{"compound": "α-cristobalite SiO2(101) with 4.9 single silanols per nm²", "system": "C atom (in a molecule with no bond to the surface; bonded to H, 2 C and Ru; C-C 1.41 to 1.42 Å, C-Ru 2.22 Å; one of 6 alike) of intact adsorbed (benzene)(1,3-cyclohexadiene)ruthenium, coverage 0.61 per nm²", "method": "HSE06 ΔSCF on r²SCAN+rVV10 geometries", "remark": "its lab check passed, but had no case like this", "C 1s BE (vs. E_vac of the adsorbate-free surface, one-point calibration to experiment) [eV]": 290.51}
{"compound": "adsorbate-free Ru(0001)", "system": "C atom (in C14H16Ru; bonded to H, 2 C and Ru; one of 5 alike) of reacted Ru(EtCp)2 (split into C14H16Ru (on Ru) and 2 × H (on Ru)), at a coverage of 0.99/nm²", "method": "r²SCAN ΔSCF on r²SCAN+rVV10 geometries", "remark": "its lab check passed, but had no case like this; other products may be lower", "C 1s core-level binding energy (CLBE, Fermi-level reference, aligned to one measured peak) [eV]": 284.31}